First-principles data

formula, case, functional, remark, result
Ti substituting for Al at the coincidence interface of NiAl(110) with Ru(0001), "one solute atom per 0.93 nm², matched at 8:15 surface cells, rotated by 30°, Ru strained by -0.2% and -2.2%", r2SCAN, "not checked against measurements; an idealized interface, with no sites tried inside the Ru; the conductor would break within itself first", free-surface segregation energy from a substitutional site in bulk NiAl (negative if bound) (solute on the Ru fracture surface) 1.47 eV
Co on the Al site at the coincidence interface between NiAl(110) and Si-terminated 3C-SiC(111), "one impurity atom per 1.16 nm², near-coincidence match of 10:14 surface cells, in-plane rotation 10.9°, misfit accommodated by straining SiC 1.4% and -0.6%", r2SCAN, "not checked against measurements; an idealized interface, with no sites tried inside the SiC", free-surface segregation energy from a substitutional site in bulk NiAl (negative if bound) (solute on the NiAl fracture surface) -0.03 eV